Computed values

SrSc2O4 (space group Fd-3m) | mTASK | computed smallest direct gap 5.615 eV
beryllium zinc telluride (BeZnTe2) (space group I-42d) | HSE06 | computed smallest direct gap 2.874 eV | hole mass (harmonic mean over directions) 0.270 m_e
ZrPtS3Se (space group Cm) | HSE06 | computed smallest direct gap 1.319 eV
In3Al2P4Sb (space group Imm2) | HISS+SOC | computed smallest direct gap 1.625 eV | hole mass (harmonic mean over directions) 0.356 m_e